Computed values

Crystal & Functional & Remark & Result \\
\hline
substitutional Bi on the B site (Bi_B) in freestanding monolayer h-BN & HSE06 & depends on the cell's size; a lower bound, as the guest's own compounds aren't counted; not checked against measurements & formation energy when neutral (B-rich, with Bi from solid Bi) 5.55 eV; formation energy when neutral (N-rich, with Bi from solid Bi) 2.88 eV \\
Mo_Te–V_Te complex with both defects in the same Te plane of free-standing monolayer 2H-MoTe₂ & r²SCAN+rVV10 & the same atoms are lower as another defect; not checked against measurements & formation energy when neutral (from bcc Mo and solid Te) 6.17 eV; formation energy when neutral (Mo-rich) 5.50 eV; formation energy when neutral (Te-rich) 6.83 eV \\
C interstitial embedded within the layer of free-standing monolayer InSe & HSE06 & the same atoms are lower as another defect; not checked against measurements & formation energy when neutral (from graphite) 4.78 eV \\
free-standing monolayer 2H-MoSe₂ with V replacing Mo beside a missing Se atom & r²SCAN+rVV10 & not checked against measurements & formation energy when neutral (from bcc V, bcc Mo and solid Se) 2.79 eV \\
O on an inner site of N in free-standing monolayer WSi2N4 & HSE06 & not checked against measurements & formation energy when neutral (from O2 gas and N2 gas) 0.07 eV \\
C substituting for Se in an isolated 2H-WSe₂ monolayer biaxially stretched by 4% & HSE06 & not checked against measurements & formation energy when neutral (from graphite and solid Se) 3.45 eV \\
N on S's site in free-standing monolayer MoS2 (2H) under 2% biaxial compression & HSE06 & a lower bound, as the guest's own compounds aren't counted; not checked against measurements & formation energy when neutral (Mo-rich, with N from N2 gas) 0.68 eV; formation energy when neutral (S-rich, with N from N2 gas) 2.12 eV \\
N_S in free-standing monolayer 2H-WS₂ under 2% biaxial compressive strain & rev-vdW-DF2 & a lower bound, as the guest's own compounds aren't counted; not checked against measurements & formation energy when neutral (W-rich, with N from N2 gas) 0.28 eV; formation energy when neutral (S-rich, with N from N2 gas) 1.51 eV \\
substitutional P on the Se site in a freestanding puckered GeSe monolayer & r²SCAN+rVV10 & a lower bound, as the guest's own compounds aren't counted; not checked against measurements & formation energy when neutral (Ge-rich, with P from black P) 1.28 eV; formation energy when neutral (Se-rich, with P from black P) 1.45 eV \\
single Se vacancy in a freestanding GaSe monolayer & r²SCAN+rVV10 & not checked against measurements & formation energy when neutral (from solid Se) 2.93 eV; formation energy when neutral (Ga-rich) 1.67 eV; formation energy when neutral (Se-rich) 2.93 eV \\
Ti_S defect in a free-standing 1T-SnS₂ monolayer & HSE06 & the same atoms are lower as another defect; a lower bound, as the guest's own compounds aren't counted; not checked against measurements & formation energy when neutral (Sn-rich, with Ti from hcp Ti) 0.91 eV; formation energy when neutral (S-rich, with Ti from hcp Ti) 1.59 eV \\
Ga on Te's site in free-standing monolayer GaTe & r²SCAN+rVV10 & not checked against measurements & formation energy when neutral (from solid Ga and solid Te) 2.40 eV; formation energy when neutral (Ga-rich) 1.69 eV; formation energy when neutral (Te-rich) 3.12 eV \\
adsorbed Al atom (Al_ad) on free-standing monolayer 1T-HfS₂ & HSE06 & depends on the cell's size; not checked against measurements & formation energy when neutral (from fcc Al) 1.38 eV \\
lone Sn adatom on free-standing phosphorene-like (puckered) monolayer SnSe & r²SCAN+rVV10 & not checked against measurements & formation energy when neutral (from α-Sn) 1.59 eV; formation energy when neutral (Sn-rich) 1.59 eV; formation energy when neutral (Se-rich) 2.24 eV \\
an adatom of S on the Se face on free-standing monolayer MoSSe (Janus 2H) & r²SCAN+rVV10 & not checked against measurements & formation energy when neutral (from α-S) 1.33 eV \\
C_S defect in a free-standing 1T-ZrS₂ monolayer & HSE06 & the same atoms are lower as another defect; not checked against measurements & formation energy when neutral (from graphite and α-S) 5.10 eV \\